{"formula": "In2Ga4AlP7", "sg": "Imm2, #44", "xc": "r²SCAN+rVV10", "computed band gap [eV]": 1.60}
{"formula": "SnMn2S6", "sg": "P-3m1, #164", "xc": "HSE06 hybrid DFT", "computed band gap [eV]": 0.17}
{"formula": "Nb8AsP7", "sg": "Cmm2, #35", "case": "-0.8% biaxial strain in the (010) plane", "xc": "r²SCAN+SOC", "computed band gap [eV]": 0.00}
{"formula": "Cs2Hg3Ti2S8", "sg": "P-1, #2", "xc": "DFT (PBEsol)", "computed band gap [eV]": 1.75}